Computed values

r2SCAN on HSE06 geometries gives cobalt at the indium position in bixbyite indium(III) oxide (charge +1, spin 1/2, on the In site with 6 O at a mean 2.18 Å, about S6 symmetry, nucleus: In with 6 O at 2.14 to 2.23 Å, 6.35 Å from the atom with the most spin, mean of 6 alike) (remark: the isotropic part lacks core polarization) an isotropic ¹¹⁵In hyperfine coupling a of 0.65 MHz and an axial ¹¹⁵In hyperfine coupling b (A∥ = a + 2b) of 0.07 MHz.